Within r2SCAN meta-GGA, ReTe<sub>2</sub> in No. 205 (remark: doubtful) is found to have a N(E) within ~0.4 eV of E<sub>F</sub> of 0.989 states/eV per atom. Ti<sub>2</sub>WMoS<sub>8</sub> in No. 156 was studied in r²SCAN+rVV10, where its N(E) within ~0.4 eV of E<sub>F</sub> equals 0.151 states/eV per atom.